Simulation summary

Crystal & System & Functional & Remark & Spin-up minus spin-down s-electron count in the atomic PAW sphere [electrons] & p spin population ρ_p inside the atom's PAW sphere [electrons] & Spin-up minus spin-down d occupation in the atom's PAW sphere [electrons] \\
\hline
a-InGaZnO₄ (low density, 5.24 g/cc) & In atom (neighbours O at 2.06, 2.06, 2.21, 2.23 and 2.23 Å; nearest metal Zn at 3.14 Å; 5.02 Å from the defect) at an O vacancy (charge +1; the missing O was bonded to 2 Ga and 1 Zn; nearest metals Ga at 1.6 Å, Ga at 1.8 Å, Zn at 2.0 Å, Zn at 3.1 Å and Ga at 3.7 Å) & HSE06 on r2SCAN geometries & a learned potential made the glass; this form is never the stable one in HSE06 & 0.001 & 0.001 & 0.001 \\
amorphous In-Ga-Zn-O (In:Ga:Zn = 1:3:6) & Zn atom (neighbours O at 1.94, 1.97, 2.00 and 2.37 Å; nearest metal Ga at 2.84 Å; 2.07 Å from the defect) at an O vacancy (charge +1; the missing O was bonded to 1 Ga and 3 Zn; nearest metals Ga at 1.7 Å, Zn at 2.1 Å, Zn at 2.4 Å, Zn at 2.7 Å and Zn at 3.3 Å) & HSE06 on r2SCAN geometries & a learned potential made the glass; this form is never the stable one in HSE06 & 0.007 & 0.006 & 0.011 \\
amorphous form of Ga₂O₃ & Ga atom (neighbours O at 1.86, 1.89, 1.89, 1.94 and 2.03 Å; nearest metal Ga at 2.66 Å; 3.52 Å from the defect) at an O vacancy (charge +1; the missing O was bonded to 2 Ga; nearest metals Ga at 1.7 Å, Ga at 1.9 Å, Ga at 3.0 Å, Ga at 3.5 Å and Ga at 3.6 Å) & r²SCAN & a learned potential made the glass; this form is never the stable one in HSE06 & -0.001 & -0.001 & 0.000 \\
amorphous GaZnO_x (Ga/Zn = 2/1) & Zn atom (neighbours O at 1.90, 1.90 and 1.95 Å; nearest metal Zn at 2.99 Å; 2.35 Å from the defect) at an O vacancy (charge +1; the missing O was bonded to 2 Ga and 1 Zn; nearest metals Ga at 1.8 Å, Zn at 2.4 Å, Ga at 3.0 Å, Ga at 3.1 Å and Ga at 3.2 Å) & HSE06 on r2SCAN geometries & a learned potential made the glass; this form is never the stable one in HSE06 & 0.002 & 0.003 & 0.004 \\
amorphous InZnO_x (In/Zn = 1/2) & In atom (neighbours O at 2.09, 2.12, 2.13, 2.15 and 2.18 Å; nearest metal Zn at 3.03 Å; 6.41 Å from the defect) at an O vacancy holding one H (charge 0; as H on metal; the missing O was bonded to 1 In and 2 Zn; nearest metals Zn at 1.8 Å, Zn at 2.0 Å, In at 2.1 Å, In at 3.2 Å and Zn at 3.3 Å) & r²SCAN & a learned potential made the glass; it may ionize in a larger cell; this form is never the stable one in HSE06 & 0.005 & 0.002 & 0.001 \\
amorphous In-Ga-Zn-O (In:Ga:Zn = 1:1:2) & Zn atom (neighbours O at 1.97, 2.01, 2.01 and 2.05 Å; H at 1.76 Å; nearest metal Zn at 2.97 Å; 1.76 Å from the defect) at interstitial H (charge 0; as H on metal; nearest metals Zn at 1.8 Å, Zn at 2.4 Å, Zn at 2.4 Å, Zn at 2.7 Å and Zn at 3.1 Å) & LAK on r2SCAN geometries & a learned potential made the glass; this form is never the stable one in HSE06 & -0.014 & -0.003 & 0.081 \\
amorphous InGaO_x (In/Ga = 1/2) & Ga atom (neighbours O at 1.78, 1.84 and 1.85 Å; nearest metal In at 2.88 Å; 4.68 Å from the defect) with the most spin in its sphere at an O vacancy holding one H (charge 0; as H on metal; the missing O was bonded to 1 In and 2 Ga; nearest metals Ga at 1.6 Å, Ga at 1.7 Å, In at 2.9 Å, Ga at 3.1 Å and Ga at 3.2 Å) & r²SCAN & a learned potential made the glass; this form is never the stable one in HSE06 & 0.082 & 0.118 & 0.011 \\
amorphous GaZnO_x (Ga/Zn = 1/1) & Zn atom (neighbours O at 1.93, 2.10 and 2.11 Å; H at 1.58 Å; nearest metal Ga at 2.84 Å; 1.58 Å from the defect) at an O vacancy holding one H (charge 0; as H on metal; the missing O was bonded to 1 Ga and 2 Zn; nearest metals Zn at 1.5 Å, Zn at 2.1 Å, Ga at 2.7 Å, Ga at 3.0 Å and Ga at 3.4 Å) & HSE06 on r2SCAN geometries & a learned potential made the glass; this form is never the stable one in HSE06 & 0.001 & 0.001 & 0.000 \\